Simulation summary

mullite-type Bi2Al4O9 by HSE06 => calculated energy gap 4.09 eV
alpha-zirconium nitride iodide by DD-r²SCANH with spin-orbit coupling => calculated energy gap 2.48 eV
Y3Sb5O12 (space group I-43m) by r²SCAN+rVV10 => calculated energy gap 3.53 eV
KCaIBr2 (space group Cmcm) by DD-RSH-CAM with spin-orbit coupling => calculated energy gap 6.18 eV